{"formula": "polar orthorhombic hafnium dioxide", "sg": "Pca2_1, no. 29", "case": "-0.75% uniaxial strain along [001]", "xc": "HLE16", "average electron effective mass [mₑ]": 1.58}
{"formula": "C8H7ClO2Ru", "sg": "P-1, no. 2", "case": "+3% biaxial strain in the (001) plane", "xc": "rVV10", "average electron effective mass [mₑ]": 2.67}
{"formula": "Sr2TaNbN2O4", "sg": "P4cc, no. 103", "case": "at 2.5 GPa", "xc": "DFT (PBEsol)", "average electron effective mass [mₑ]": 0.52}
{"formula": "carbon dioxide", "sg": "C222_1, no. 20", "xc": "DFT-LDA", "average electron effective mass [mₑ]": 1.40}
{"formula": "Ba2SrLu4O9", "sg": "R32, no. 155", "case": "at 5 GPa", "xc": "r2SCAN meta-GGA", "average electron effective mass [mₑ]": 0.56}
{"formula": "CdGeIn2O5", "sg": "P3m1, no. 156", "xc": "r2SCAN+rVV10", "average electron effective mass [mₑ]": 0.22}
{"formula": "C10H12N2", "sg": "P2_1/c, no. 14", "case": "at 1.5 GPa", "xc": "rVV10", "average electron effective mass [mₑ]": 1.26}
{"formula": "MnInSi", "sg": "Pnma", "xc": "r2SCAN meta-GGA", "remark": "doubtful", "average electron effective mass [mₑ]": 1.29}
{"formula": "Ag2HfSO6", "sg": "Fm-3m, no. 225", "case": "at 5 GPa", "xc": "r2SCAN meta-GGA", "average electron effective mass [mₑ]": 0.34}
{"formula": "Pb2ZnO2Cl2", "sg": "C2/m, no. 12", "case": "on the lattice of Sn2ZnO2Cl2", "xc": "rev-vdW-DF2", "average electron effective mass [mₑ]": 0.45}
{"formula": "C7H7ClO4", "sg": "P-1, no. 2", "case": "at 1 GPa", "xc": "HSE06+D3(BJ)", "remark": "doubtful: the cell isn't fully relaxed", "average electron effective mass [mₑ]": 5.25}
{"formula": "strontium trisulfide", "sg": "Aea2, no. 41", "case": "+2.4% biaxial strain in the (001) plane", "xc": "HSE06 hybrid DFT", "remark": "doubtful: two programs disagree under PBEsol", "average electron effective mass [mₑ]": 0.81}
{"formula": "MgMn2SSe2", "sg": "Imm2, no. 44", "xc": "DFT (PBEsol)", "remark": "not the ground state", "average electron effective mass [mₑ]": 2.45}
{"formula": "GaAl4As5", "sg": "I-4m2", "xc": "r2SCAN+rVV10", "remark": "doubtful", "average electron effective mass [mₑ]": 0.32}
{"formula": "CsIF2", "sg": "P63/mmc", "xc": "WC", "average electron effective mass [mₑ]": 0.93}
{"formula": "ZrTeSe4", "sg": "C2/m, no. 12", "case": "+3% biaxial strain in the (100) plane, other dimensions held", "xc": "rev-vdW-DF2", "average electron effective mass [mₑ]": 0.11}
{"formula": "Al5PSb4", "sg": "R3m, no. 160", "case": "+0.5% biaxial strain in the (0001) plane", "xc": "DFT (PBEsol)", "remark": "doubtful: the gap is so narrow that the bands may be inverted", "average electron effective mass [mₑ]": 0.13}
{"formula": "triclinic magnesium pyrovanadate", "case": "+1% uniaxial strain along [010]", "xc": "HISS", "remark": "doubtful", "average electron effective mass [mₑ]": 4.64}
{"formula": "PbZn4S3Se2", "sg": "C2/m, no. 12", "xc": "r2SCAN meta-GGA", "average electron effective mass [mₑ]": 0.19}
{"formula": "C6H4BrNO2", "sg": "P1, no. 1", "case": "at 2 GPa", "xc": "r2SCAN+D3(BJ)", "average electron effective mass [mₑ]": 3.20}
{"formula": "molybdenum diselenide", "sg": "P-6m2, no. 187", "case": "at 1 GPa", "xc": "rev-vdW-DF2", "average electron effective mass [mₑ]": 0.62, "experiment": "MoSe2 (P63/mmc): electron mass = 0.8 m_e (monolayer)"}
{"formula": "scandium mononitride", "sg": "P4_2/mnm, no. 136", "xc": "DFT (PBEsol)", "average electron effective mass [mₑ]": 0.53}
{"formula": "C6H8O4", "sg": "P1, no. 1", "xc": "PBEsol+D3(BJ)", "remark": "doubtful", "average electron effective mass [mₑ]": 2.69}
{"formula": "wurtzite gallium(III) arsenide", "sg": "P6_3mc, no. 186", "case": "+5.4% shear strain between [0001] and [1-100]", "xc": "r2SCAN meta-GGA", "average electron effective mass [mₑ]": 0.05, "experiment": "unstrained GaAs (phase not stated): electron mass = 0.0667 m_e (28 K, band-edge mass, conduction band minimum, cyclotron resonance)"}
{"formula": "Cs3K2AuBi2", "sg": "R-3m, no. 166", "case": "+3.6% shear strain between [0001] and [11-20]", "xc": "r2SCAN meta-GGA", "average electron effective mass [mₑ]": 0.18}
{"formula": "TiSn3O8", "sg": "Immm, no. 71", "xc": "DFT (PBEsol)", "remark": "doubtful", "average electron effective mass [mₑ]": 0.36}
{"formula": "TlInMnSnI6", "sg": "R3, no. 146", "xc": "DFT (PBEsol)", "average electron effective mass [mₑ]": 0.68}
{"formula": "A-type yttrium(III) oxide", "sg": "P-3m1, no. 164", "case": "-1.2% uniaxial strain along [1-100]", "xc": "mBJ", "average electron effective mass [mₑ]": 0.90}
{"formula": "In5AlAs2P4", "sg": "P1, no. 1", "xc": "r2SCAN meta-GGA", "average electron effective mass [mₑ]": 0.09}
{"formula": "lithium hexafluoroplumbate", "sg": "P321, no. 150", "xc": "DFT-LDA", "average electron effective mass [mₑ]": 0.88}
{"formula": "LiBSe2", "sg": "I-42d, no. 122", "case": "-1.5% uniaxial strain along [001], other dimensions held", "xc": "r2SCAN meta-GGA", "average electron effective mass [mₑ]": 0.40}
{"formula": "As2S2Se", "sg": "R3m", "case": "+0.5% biaxial strain in the (0001) plane", "xc": "LAK", "average electron effective mass [mₑ]": 0.19}